Cr4Sn2CN [P-3m1]; PET-OMat-S (machine-learned potential); lowest zone-center optical phonon frequency (negative if imaginary): 62.14 cm-1
KLaV2O6 [P4/mmm]; GGA-PBE; electronic DOS in a window of about ±0.2 eV centered on the Fermi energy: 0.305 states/eV per atom; largest atomic spin magnetic moment: 0.706 μ_B